Calculated properties

Ni<sub>6</sub>AuCu<sub>2</sub>Sn<sub>3</sub> (P-3m1), (10-10)-oriented surface, d<sub>slab</sub> = 7.3 Å by PBEsol -> density of states within about 0.2 eV of the Fermi level 0.705 states/eV per atom
Nb<sub>2</sub>Se<sub>3</sub> (P2<sub>1</sub>/m), (010)-oriented surface, d<sub>slab</sub> = 6.9 Å by PBEsol -> density of states within about 0.2 eV of the Fermi level 0.456 states/eV per atom
NiCu (C2/m), (001)-oriented surface, d<sub>slab</sub> = 16.8 Å by LDA (remark: doubtful) -> density of states within about 0.2 eV of the Fermi level 1.128 states/eV per atom
TiTa<sub>2</sub>Ru<sub>3</sub> (P4/mmm) by PBEsol -> density of states within about 0.2 eV of the Fermi level 0.889 states/eV per atom, shear modulus (Hill average) 90.83 GPa, Young's modulus (Hill average) 244.1 GPa, elastic constant C11 401.6 GPa, elastic constant C12 174.6 GPa, elastic constant C13 208.0 GPa
B1 GeC, (001)-oriented surface, d<sub>slab</sub> = 10.9 Å by r2SCAN (remark: doubtful) -> density of states within about 0.2 eV of the Fermi level 0.301 states/eV per atom
MoC (P6<sub>3</sub>/mmc), (10-10)-oriented surface, d<sub>slab</sub> = 7.5 Å by PBEsol -> density of states within about 0.2 eV of the Fermi level 0.418 states/eV per atom
ZnGeAs<sub>2</sub> (R3m) by PBE+D3(BJ) -> density of states within about 0.2 eV of the Fermi level 0.154 states/eV per atom, mean Fermi velocity 4.777 10⁵ m/s
ordered Zr<sub>0.5</sub>Ti<sub>0.5</sub>Si<sub>2</sub> (F222), (110)-oriented surface, d<sub>slab</sub> = 6.4 Å by PBEsol -> density of states within about 0.2 eV of the Fermi level 0.542 states/eV per atom
TiNbO4 (I-4m2), (100) surface, 7.8 Å film by PBEsol -> density of states within about 0.2 eV of the Fermi level 0.184 states/eV per atom, largest spin moment on one atom 0.000 μB
B2 CoTi, (110)-oriented surface, d<sub>slab</sub> = 6.3 Å by vdW-DF2 -> density of states within about 0.2 eV of the Fermi level 0.752 states/eV per atom, spin polarisation near the Fermi level 4.81 %, largest spin moment on one atom 0.474 μB
L12 LaPd3 (Pm-3m), (111) surface, 7.2 Å film by PBEsol -> density of states within about 0.2 eV of the Fermi level 0.441 states/eV per atom
YPtZn (I4mm), (110)-oriented surface, d<sub>slab</sub> = 9.9 Å by PBEsol -> density of states within about 0.2 eV of the Fermi level 0.454 states/eV per atom